DFT results

[DFT-r2SCAN] Pd2Sb in #139: width of the transparency window above the lowest plasmon = 0.00 eV, photon-energy span of the hyperbolic band = 0.00 eV, smallest eigenvalue of the plasma frequency tensor = 5.28 eV
[DFT-r2SCAN] Ba2ZnAs2 in Ibam: CBM effective mass = 0.60 m₀
[r²SCAN+rVV10] Ba3Pt2Bi2I in #166: ΔHf = -1.19 eV per atom
[r²SCAN+D4] Ag3IBr2Cl2 in #12: net spin moment = 0.00 Bohr magnetons per atom
[DFT-r2SCAN] SrPd2Al2 in #139: average volume per atom = 20.6 Å^3/atom
[DFT-r2SCAN] Tl2Sr2U3O12 in #166: ρ_calc = 8.43 g/cm^3, signed distance to the hull of all other phases (positive above) = 11 meV atom⁻¹, cohesive energy of the solid = 6.07 eV per atom
[DFT-HSE06] MgAl2As2 in R-3m: calculated min. direct gap = 2.04 eV
[r²SCAN+rVV10] TeO2 in P212121: min ω_opt(Γ) = 56 1/cm, max. Gamma-point phonon frequency (incl. LO/TO splitting) = 818 1/cm, minimum eigenvalue of the static dielectric tensor = 12.28
[DFT-r2SCAN] CaMg2GaN3 in R3m: εs = 15.7
[r²SCANh] NbRhP in #62: ΔHf = -1.06 eV per atom
[DFT-r2SCAN] layered perovskite Na2La2Ti3O10: ρ_calc = 4.94 g/cm^3, signed distance to the hull of all other phases (positive above) = 3 meV atom⁻¹, cohesive energy of the solid = 6.38 eV per atom
[PBEsol, from the optical spectrum] MgCuAl in F-43m, wavelength: 250, thickness: 10: free-carrier plasma frequency ωp = 8.14 eV
[DFT-r2SCAN] La3TlH in #221: largest atom-resolved magnetic moment = 0.20 Bohr magnetons, saturation magnetic polarisation Js = 0.19 T, magnitude of the spin polarization at the Fermi level = 24 %, energy of the lowest non-ferromagnetic order relative to the ferromagnetic state = 33 meV per magnetic atom
[DFT-r2SCAN] Ba2Sc2O5 in Pbam: ion-clamped dielectric constant = 4.10, min ω_opt(Γ) = 72 1/cm, max. Gamma-point phonon frequency (incl. LO/TO splitting) = 731 1/cm
[r²SCAN+rVV10] KIr2As2 in #139: average volume per atom = 21.1 Å^3/atom
[r²SCAN, of the electrons alone, at long wavelengths] BaZn2V2O8 in P-3: optical refractive index = 1.794, optical birefringence = 0.033
[r²SCAN+rVV10] Fe2SeS2 in #44: largest atom-resolved magnetic moment = 3.33 Bohr magnetons, saturation magnetic polarisation Js = 0.00 T, energy of the lowest non-ferromagnetic order relative to the ferromagnetic state = -523.7 meV per magnetic atom
[DFT-r2SCAN] Th7In9 in #38 (remark: the magnetic order is undecided): largest atom-resolved magnetic moment = 0.23 Bohr magnetons, saturation magnetic polarisation Js = 0.00 T, magnitude of the spin polarization at the Fermi level = 0.0 %, energy of the lowest non-ferromagnetic order relative to the ferromagnetic state = -2 meV per magnetic atom
[the Bethe-Salpeter equation (on r²SCAN's bands, from G0W0's gap)] columbite-type MgV2O6, gap: G0W0: calculated E_opt (lowest bright exciton, QP gap from G0W0) = 2.99 eV
[DFT-PBEsol] ThCo2B2 in #139: resistivity ρ at 300 K = 11.2 uOhm cm
[PBE, from the optical spectrum] PdIn2Sn2 in #100, wavelength: 532, thickness: 10: free-carrier plasma frequency ωp = 5.81 eV
[DFT-HSE06] Cs2SnI6 in #225: calculated min. direct gap = 0.96 eV
[DFT-r2SCAN] NaVO3 in #9: bulk modulus B0 = 65 GPa
[DFT-r2SCAN] NaAuBi in #216: ρ_calc = 9.21 g/cm^3, signed distance to the hull of all other phases (positive above) = 24 meV atom⁻¹, cohesive energy of the solid = 2.57 eV per atom, D(EF) = 0.45 per eV per atom